Calculated properties

Formula	Space group	Case	Functional	Remark	Result
indium gallium zinc oxide (InGaZnO₄)	P2/m	Si-O pair (Si_{Ga}–Oᵢ), Ga and Zn ordered in rows, charge -1, on the O site with 2 Ga at 1.89 to 1.90 Å and 2 Zn at 1.99 to 2.34 Å, atom: O with 1 Si at 1.70 Å, 1 Ga at 1.84 Å and 1 Zn at 2.03 Å, part of the defect	r2SCAN ΔSCF	such values missed their lab check	ΔE_B(O 1s) relative to the perfect-crystal O site average -1.12 eV; O 1s initial-state CLS vs. site-averaged O in the defect-free host -1.63 eV; screening contribution to the O 1s binding-energy shift vs. the oxygen site average in the pristine crystal 0.51 eV
α-quartz SiO2	P3221	C on Si's site next to Ge on Si's site, charge -1, spin 1/2, about C1 symmetry, nucleus: O with 1 Si at 1.60 Å and 1 Ge at 1.90 Å, 1.9 Å from the atom with the most spin	DD-PBE0 on HSE06 geometries	this charge is never the stable one; the sign means little, as η is near 1	¹⁷O quadrupolar coupling constant C_Q -4.14 MHz